{"compound": "monoclinic hafnium(IV) oxide", "system": "molybdenum at an interstitial site (Mo_i), charge +1, spin 1/2, about C1 symmetry, nucleus: Mo with 6 O at 2.10 to 2.23 Å and 3 Hf at 2.58 to 2.70 Å, part of the defect and with the most spin", "method": "DD-PBE0 on HSE06 geometries", "remark": "not checked against measurements", "⁹⁵Mo nuclear quadrupole coupling constant [MHz]": 5.12}